Q: What does vdW-DF3-opt2 give for MoOICl3 [P1, #1]?
A: The volume per atom is 24.7 Å^3/atom.

Q: What does PBEsol+D3(BJ) give for calcium incorporated on the potassium sublattice in Bi2CuKS4 [P21, #4] (on 1 of 4 sublattice sites) (remark: doubtful: it includes the strain energy of another functional's geometry)?
A: The substitution energy E_sub is -1.07 eV.

Task: estimate the DFT-HSE06 result for ZnCu2Br4(101) [I-42m, #121] (slab thickness = 14.9 Å).
Answer: average nearest-neighbor distance ⟨dNN⟩ 2.420 Å, slab thickness d between the centres of the outermost atoms 14.15 Å and minimum atomic pair distance r_min 2.364 Å

Q: What does DFT-PBEsol give for GaHf2Si2 [C2/m, #12]?
A: The volume per atom is 16.5 Å^3/atom.

Q: What does SG4 give for In4NP2As [Cm, #8] (remark: doubtful: it includes the strain energy of another functional's geometry)?
A: The E_form is 0.00 eV/atom.

Task: estimate the DFT-r2SCAN result for NdZnAsO [P4/nmm].
Answer: largest local magnetic moment (spin contribution) 2.900 μ_B, DOS within ~0.2 eV of EF 1.343 states/eV per atom and spin polarization near the Fermi level 90.13 %

Q: What does rev-vdW-DF2 give for Mo2WSi6(010) [Fmmm, #69] (slab thickness = 7.8 Å)?
A: The DOS within ~0.2 eV of EF is 0.529 states/eV per atom.

Task: estimate the r2SCAN+SOC result for hafnium incorporated on the tantalum sublattice (next to 7 Mo, 4 Ta and 3 W) in Mo3W2Ta4 [P-3m1, #164] (25% Hf-doped).
Answer: DOS within ~0.4 eV of EF 0.766 states/eV per atom

Task: estimate the rev-vdW-DF2 result for PtSnTe2S2 [P-1, #2].
Answer: ρ 7.043 g/cc, average nearest-neighbor distance ⟨dNN⟩ 2.555 Å, unit cell dimension a 6.071 Å, lattice constant b 7.641 Å, lattice parameter c 7.651 Å and average distance d_avg from Te to the 3 nearest atoms 2.810 Å

Task: estimate the DFT-r2SCAN result for the (11-20) surface of Fe5Ge [P-3m1] (8.0 Å film).
Answer: surface energy σ 2.02 J/m2

Q: What does DFT-HSE06 give for Pb substituting for Si in Zr2Si [I4/mcm] (1 in 8)?
A: The substitution energy E_sub is 2.16 eV.

Q: What does DFT-r2SCAN give for indium incorporated on the titanium sublattice in TiHfSr2O6 [C2/m, #12] (on 1 of 4 sublattice sites)?
A: The unit cell dimension a is 9.866 Å, the lattice constant b is 5.691 Å, the lattice parameter c is 5.701 Å, the mean distance between the dopant and its 6 nearest neighbours is 2.106 Å and the ΔV_atom/V_atom is 2.201 %.

Task: estimate the DFT-PBEsol result for AlPtCoNb [F222, #22].
Answer: spin polarization near the Fermi level 26.45 %, Voigt–Reuss–Hill shear modulus 55.88 GPa, isotropic Young's modulus in the Voigt–Reuss–Hill (VRH) scheme 153.9 GPa, largest local magnetic moment (spin contribution) 0.901 μ_B, Poisson's ratio (Voigt–Reuss–Hill average) 0.377 and vL (polycrystal) 5.093 km/s

Task: estimate the WC result for BiInCuCo(110) [Pmc21, #26] (slab thickness = 9.7 Å).
Answer: vacuum work function 3.99 eV

Q: What does DFT-HSE06 give for Mn [P63/mmc]?
A: The DOS within ~0.2 eV of EF is 0.759 states/eV per atom and the Fermi-surface average of vF is 4.139 10⁵ m/s.

Task: estimate the PET-OMat-S (machine-learned potential) result for NbCoNi3Ag [R3m].
Answer: E_form -0.08 eV/atom